| crystal | theory | work of separation per unit area [J/m²] | shortest distance across the interface [Å] | interface dipole Δ [eV] |
|---|---|---|---|---|
| Fm-3m PbS(110) on P3221 SiO2(01-11) | r²SCAN+rVV10 | 0.33 | 2.09 | -0.63 |